[HSE06 + one-dimensional multiphonon theory] hexagonal La2O3 [No. 164], Sn replacing La, net spin 1 μB at charge -2 and 0 μB at charge -3 (remark: one charge is never the lowest (negative U); the same atoms are lower as another defect; such values missed their lab check badly, and real capture can be far faster): σn (direct multiphonon, 300 K, q = -2) = 2.8e-17 cm², σn (direct multiphonon, 150 K, q = -2) = 6.3e-18 cm², σn (direct multiphonon, 450 K, q = -2) = 5e-17 cm², electron capture coefficient Cn at 300 K by direct multiphonon capture, initial charge state -2 = 3.2e-10 cm³/s, activation energy of the electron capture cross-section near 300 K, charge state -2 = 0.04 eV
[HSE06 + one-dimensional multiphonon theory] beta-Ga2O3 [No. 12], H interstitial paired with N replacing O, on the O site with 3 Ga neighbours at a mean 1.87 Å, net spin 1 μB at charge +1 and 0 μB at charge 0, in a metastable form at charge +1 (remark: one charge is never the lowest (negative U); the host also self-traps holes; from an extrapolated curve; other routes probably dominate; such values missed their lab check badly, and real capture can be far faster): hole capture cross-section σp at 300 K via direct multiphonon emission, defect charge q = 0 before capture = 7e-18 cm², hole capture cross-section σp at 150 K via direct multiphonon emission, defect charge q = 0 before capture = 1.6e-18 cm², hole capture cross-section σp at 450 K via direct multiphonon emission, defect charge q = 0 before capture = 1.6e-17 cm², Cp (300 K, direct multiphonon capture, defect charge q = 0 before capture) = 4.2e-11 cm³/s, thermal activation energy of σp near 300 K, hole capture by the defect in charge state 0 = 0.06 eV
[HSE06 + one-dimensional multiphonon theory] rutile TiO2 [No. 136], vanadium replacing Ti, net spin 0 μB at charge +1 and 1 μB at charge 0 (remark: depends on the cell's size; the host also self-traps holes; other routes probably dominate; depends on where the coupling is taken; such values missed their lab check badly, and real capture can be far faster): hole capture cross-section σp at 300 K via direct multiphonon emission, defect charge q = 0 before capture = 4.7e-17 cm², hole capture cross-section σp at 150 K via direct multiphonon emission, defect charge q = 0 before capture = 4.7e-17 cm², hole capture cross-section σp at 450 K via direct multiphonon emission, defect charge q = 0 before capture = 5.4e-17 cm², Cp (300 K, direct multiphonon capture, defect charge q = 0 before capture) = 3.4e-10 cm³/s, thermal activation energy of σp near 300 K, hole capture by the defect in charge state 0 = 0.01 eV
[HISS + one-dimensional multiphonon theory with HSE06 coupling] alpha-quartz SiO2, H interstitial paired with Ge replacing Si, net spin 0 μB at charge +1 and 1 μB at charge 0 (remark: it has rearranged away from the named sites; one charge is never the lowest (negative U); one vibration describes it poorly; other routes probably dominate; near or past the s-wave limit, so it only shows fast capture; such values missed their lab check badly, and real capture can be far faster): σn (direct multiphonon, 300 K, q = +1) = 2.6e-12 cm²
[DD-r2SCAN + one-dimensional multiphonon theory with HSE06 coupling] Si, Sb on a lattice site paired with S on a lattice site, net spin 0 μB at charge +1 and 1 μB at charge 0 (remark: it has rearranged away from the named sites; from an extrapolated curve; near or past the s-wave limit, so it only shows fast capture; depends on where the coupling is taken; such values missed their lab check badly, and real capture can be far faster): σn (direct multiphonon, 300 K, q = +1) = 6.7e-14 cm²
[DD-r2SCAN + one-dimensional multiphonon theory with HSE06 coupling] zinc-blende SiGe [F-43m], vacancy of Ge next to a vacancy of Ge, an ordered alloy, net spin 1 μB at charge -1 and 0 μB at charge -2 (remark: the same atoms are lower as another defect; from an extrapolated curve; such values missed their lab check badly, and real capture can be far faster): σn (direct multiphonon, 300 K, q = -1) = 3.8e-17 cm²
[HISS + one-dimensional multiphonon theory with HSE06 coupling] 4H-SiC [P63mc], Mg on Si's site next to Si on C's site, on the quasi-cubic site of C and the quasi-cubic site of Si, net spin 0 μB at charge 0 and 1 μB at charge -1 (remark: other routes probably dominate; such values missed their lab check badly, and real capture can be far faster): hole capture cross-section σp at 300 K via direct multiphonon emission, defect charge q = -1 before capture = 7.8e-22 cm²
[HSE06 + one-dimensional multiphonon theory] tetragonal SrTiO3 [No. 140], Au replacing Ti, net spin 1 μB at charge -2 and 0 μB at charge -3 (remark: one charge is never the lowest (negative U); one vibration describes it poorly; depends on the cell's size; may include a distortion of the host itself; such values missed their lab check badly, and real capture can be far faster): σn (direct multiphonon, 300 K, q = -2) = 4.5e-19 cm², σn (direct multiphonon, 150 K, q = -2) = 3.7e-23 cm², σn (direct multiphonon, 450 K, q = -2) = 1.1e-17 cm², electron capture coefficient Cn at 300 K by direct multiphonon capture, initial charge state -2 = 5.2e-12 cm³/s, activation energy of the electron capture cross-section near 300 K, charge state -2 = 0.25 eV
[HISS + one-dimensional multiphonon theory with HSE06 coupling] θ-Al2O3 [C2/m], Si on Al's site, on the Al site with 4 O neighbours at a mean 1.77 Å, net spin 0 μB at charge +1 and 1 μB at charge 0 (remark: one charge is never the lowest (negative U); from an extrapolated curve; other routes probably dominate; such values missed their lab check badly, and real capture can be far faster): σn (direct multiphonon, 300 K, q = +1) = 2.2e-17 cm²
[r2SCAN + one-dimensional multiphonon theory with HSE06 coupling] cubic Y2O3 [Ia-3], vanadium (V, which isn't a vacancy) on Y's site, on the Y site with 6 O neighbours at a mean 2.28 Å, net spin 2 μB at charge 0 and 3 μB at charge -1 (remark: the host also self-traps holes; from an extrapolated curve; other routes probably dominate; such values missed their lab check badly, and real capture can be far faster): hole capture cross-section σp at 300 K via direct multiphonon emission, defect charge q = -1 before capture = 4.2e-24 cm²
[HSE06 + one-dimensional multiphonon theory] AlN, N vacancy defect paired with Zn replacing Al, net spin 1 μB at charge -1 and 0 μB at charge -2 (remark: such values missed their lab check badly, and real capture can be far faster): σn (direct multiphonon, 300 K, q = -1) = 9.7e-20 cm², σn (direct multiphonon, 150 K, q = -1) = 6.4e-21 cm², σn (direct multiphonon, 450 K, q = -1) = 3.9e-19 cm², electron capture coefficient Cn at 300 K by direct multiphonon capture, initial charge state -1 = 2.1e-12 cm³/s, activation energy of the electron capture cross-section near 300 K, charge state -1 = 0.10 eV
[r2SCAN + one-dimensional multiphonon theory with HSE06 coupling] GaN, Ga vacancy defect paired with Zn replacing Ga, net spin 3 μB at charge -1 and 2 μB at charge -2 (remark: the spin is unsure; the pair isn't bound at some charges; from an extrapolated curve; other routes probably dominate; such values missed their lab check badly, and real capture can be far faster): σn (direct multiphonon, 300 K, q = -1) = 3.3e-22 cm², hole capture cross-section σp at 300 K via direct multiphonon emission, defect charge q = -2 before capture = 4.6e-18 cm²